Simulation summary

We ran r2SCAN+rVV10 on the (0001) surface of 1T-FeTe2 and found that its surface energy γ is 0.29 J/m^2. We ran DFT-r2SCAN on the (0001) surface of rhombohedral Y2Mn3Ge (No. 166) and found that its surface energy γ is 1.20 J/m^2. When the (111) surface of cubic Cr3Co2SiC (No. 227) is calculated with DFT-r2SCAN, the surface energy γ is 2.43 J/m^2. We ran DFT-r2SCAN on the (10-11) surface of CoTe (P63/mmc) and found that its surface energy γ is 0.47 J/m^2. When the (210) surface of RbAu (Fm-3m) is calculated with DFT-r2SCAN, the surface energy γ is 0.19 J/m^2. We ran r2SCAN+rVV10 on the (110) surface of cubic Hg4Po3Te (No. 215) and found that its surface energy γ is 0.24 J/m^2. When the (112) surface of orthorhombic MnCo2B (No. 71) is calculated with DFT-r2SCAN (remark: perhaps lowered by a distortion), the surface energy γ is 1.70 J/m^2. We ran r2SCAN+rVV10 on the (01-11) surface of LiZnIn3Bi4 (P3m1) and found that its surface energy γ is 0.37 J/m^2. When the (110) surface of monoclinic KFeSe2 (No. 15) is calculated with r2SCAN+rVV10, the surface energy γ is 0.44 J/m^2. When the (210) surface of cubic KAu (No. 225) is calculated with DFT-r2SCAN, the surface energy γ is 0.22 J/m^2. When the (311) surface of ScNi4P2 (P42/mnm) (no spin) is calculated with DFT-r2SCAN, the surface energy γ is 1.92 J/m^2. We ran r2SCAN+U on the (001) surface of monoclinic Mg3V7Si5O20 (No. 12) and found that its surface energy γ is 1.84 J/m^2. We ran r2SCAN+U on the (310) surface of cubic Ni2TiO4 (No. 227) and found that its surface energy γ is 1.85 J/m^2. We ran r2SCAN+rVV10 on the (001) surface of AgIn2AsS2 (I-4m2) and found that its surface energy γ is 0.38 J/m^2. When the (010) surface of orthorhombic Na2Li2AgCl5 (No. 71) is calculated with DFT-r2SCAN, the surface energy γ is 0.19 J/m^2. When the (401) surface of monoclinic Tc2OBr2Cl4 (No. 12) is calculated with r2SCAN+rVV10, the surface energy γ is 0.16 J/m^2. We ran DFT-r2SCAN on the (101) surface of tetragonal CoNiB (No. 127) and found that its surface energy γ is 2.59 J/m^2. We ran r2SCAN+rVV10 on the (10-14) surface of Sn2TeS (R-3m) and found that its surface energy γ is 0.29 J/m^2. When the (11-23) surface of hexagonal HfNbMn3Zn (No. 186) is calculated with DFT-r2SCAN, the surface energy γ is 2.19 J/m^2. We ran DFT-r2SCAN on the (2-1-13) surface of rhombohedral FeCr3TiTe6 (No. 146) and found that its surface energy γ is 0.38 J/m^2. When the (01-12) surface of rhombohedral YFe3 (No. 166) is calculated with DFT-r2SCAN, the surface energy γ is 1.69 J/m^2. When the (11-20) surface of rhombohedral Ti3V2Os3 (No. 166) is calculated with DFT-r2SCAN, the surface energy γ is 2.88 J/m^2. We ran DFT-r2SCAN on the (10-17) surface of rhombohedral Li2Sc3AsS4 (No. 166) and found that its surface energy γ is 0.64 J/m^2. We ran DFT-r2SCAN on the (210) surface of triclinic Y2Zr2O7 (No. 2) and found that its surface energy γ is 1.12 J/m^2. When the (101) surface of tetragonal LiPt2Al (No. 139) is calculated with DFT-r2SCAN, the surface energy γ is 1.70 J/m^2. When the (100) surface of cubic MgHfF6 (No. 225) is calculated with DFT-r2SCAN, the surface energy γ is 0.43 J/m^2. When the (10-12) surface of InGeTe3 (P-31m) is calculated with r2SCAN+rVV10, the surface energy γ is 0.28 J/m^2. We ran DFT-r2SCAN on the (01-12) surface of rhombohedral PdHfF6 (No. 148) and found that its surface energy γ is 0.41 J/m^2. When the (001) surface of tetragonal Hg2Cd3SeS4 (No. 119) is calculated with r2SCAN+rVV10 (remark: may be polar), the surface energy γ is 1.37 J/m^2. We ran r2SCAN+rVV10 on the (010) surface of monoclinic Fr2SrCdAt6 (No. 14) and found that its surface energy γ is 0.22 J/m^2. When the (0001) surface of GaSe (P-6m2) is calculated with r2SCAN+rVV10, the surface energy γ is 0.13 J/m^2. We ran r2SCAN+rVV10 on the (0001) surface of rhombohedral Sb2Po2S (No. 166) and found that its surface energy γ is 0.19 J/m^2.